Simulation summary

NbVAl2 in I4/mmm; HSE06 hybrid DFT; theoretical band-gap energy 0.00 eV
AgCuZnGeTe4 in I-4; DFT (PBEsol) (remark: without LO-TO splitting); highest optical phonon frequency at Γ 216 1/cm
Sc4BiTe4 in C2/m; PET-MAD-S 1.6 (machine-learned potential); cell volume per atom 28.6 Å^3/atom
MnFeIrSn in Pmmm; MACE-MPA-0 (machine-learned potential); cell volume per atom 15.0 Å^3/atom
Sr3ZnN in Pm-3m; DFT-LDA; theoretical band-gap energy 0.00 eV
NbS2 in R-3m, at a pressure of 0.5 GPa; r2SCAN+D3(BJ); ΔV/V_0 -1.173 %
Li3PTe4 in I-42m; r2SCAN+D3(BJ) (remark: without LO-TO splitting); highest optical phonon frequency at Γ 384 1/cm
ScInY2N4 in C2/m; TPSS (remark: doubtful: it includes the strain energy of another functional's geometry); heat of formation -1.33 eV atom⁻¹
Mg6Ir2Rh in P-3m1; SCAN; density of states N(E) averaged over approximately E_F ± 0.2 eV 0.329 states/eV per atom
ReAlSn in P4/nmm; AM05 (remark: doubtful: it includes the strain energy of another functional's geometry); heat of formation 0.00 eV atom⁻¹
CuSiPS in R3m, lattice fixed to that of CuSiAsS; r2SCAN meta-GGA; average nearest-neighbor distance 2.193 Å; mean bond length between the P site and its 4 nearest neighbours 2.347 Å
Ti3Si4C7 in R3m; MACE-MPA-0 (machine-learned potential); cell volume per atom 11.7 Å^3/atom
Hf2Sn in Cmmm; r2SCAN meta-GGA; heat of formation -0.33 eV atom⁻¹
Rb6H4IBr in C2/m; r2SCAN meta-GGA; cell volume per atom 33.4 Å^3/atom
NaLi2BiI6 in R3, +3% biaxial strain in the (0001) plane, other dimensions held; DD-RSH-CAM+SOC; theoretical band-gap energy 2.97 eV
Ba2AuP in Fm-3m; r2SCAN meta-GGA; cell volume per atom 30.5 Å^3/atom